Calculated properties

Crystal & System & Method & Remark & Result \\
\hline
bilayer of H-MoSTe (Te-Mo-S from the bottom) on WSe2 in AbA AcA stacking & stacking order: bottom → top, anions: uppercase, in-plane lattices: strained to match & rev-vdW-DF2 & not checked against measurements; sensitive to the choice of valence shells & E − E(AbA BaB) 79.99 meV per unit cell; vertical distance between the nearest atomic planes of adjacent layers 3.931 Å \\
bilayer of WSSe (Se-W-S from the bottom) on MoSSe (S-Mo-Se from the bottom) with its upper layer shifted 7/12 of the cell's long diagonal from AbA AcA stacking & sites lettered from the bottom, anions in capitals, strained to a common lattice, AbA BaB is at 1/3 & r2SCAN+rVV10 & not checked against measurements & E − E(AbA BaB) 26.81 meV per unit cell; vertical distance between the nearest atomic planes of adjacent layers 3.453 Å; electrostatic potential offset between vacuum plateaus (top minus bottom) 51.5 mV \\
bilayer of MoSSe (Se-Mo-S from the bottom) on WSe2 midway between AbA BaB and AbA CbC stacking & stacking order: bottom → top, anions: uppercase, in-plane lattices: strained to match & rev-vdW-DF2 in Quantum ESPRESSO on VASP's geometries & not checked against measurements; sensitive to the choice of valence shells & E − E(AbA BaB) 22.62 meV per unit cell \\
bilayer of H-MoSTe (Te-Mo-S from the bottom) on MoSe2 in AbA AcA stacking & stacking order: bottom → top, anions: uppercase, in-plane lattices: strained to match & optB86b-vdW & not checked against measurements; sensitive to the choice of valence shells & E − E(AbA BaB) 80.17 meV per unit cell; vertical distance between the nearest atomic planes of adjacent layers 3.926 Å \\
60°-aligned MoS2 (bottom)/WS2 (top) heterobilayer with stacking order AbA-CbC & stacking order: bottom → top, anions: uppercase, in-plane lattices: strained to match & HSE06-D3(BJ) on r2SCAN+rVV10 geometries & not checked against measurements; sensitive to the layer spacing, which this method didn't relax & E − E(AbA BaB) 20.87 meV per unit cell \\
bilayer of WSSe (S-W-Se from the bottom) with its upper layer shifted 7/12 of the cell's long diagonal from AbA AcA stacking & sites lettered from the bottom, anions in capitals, AbA BaB is at 1/3 & r2SCAN+rVV10 & not checked against measurements & E − E(AbA BaB) 23.28 meV per unit cell; vertical distance between the nearest atomic planes of adjacent layers 3.326 Å; electrostatic potential offset between vacuum plateaus (top minus bottom) 1360.4 mV \\
a bilayer of MoSSe (Se-Mo-S from the bottom) on MoSe2 in AbA CbC stacking & sites lettered from the bottom, anions in capitals, strained to a common lattice & optB86b-vdW & not checked against measurements; sensitive to the choice of valence shells & E − E(AbA BaB) 25.16 meV per unit cell; vertical distance between the nearest atomic planes of adjacent layers 3.309 Å \\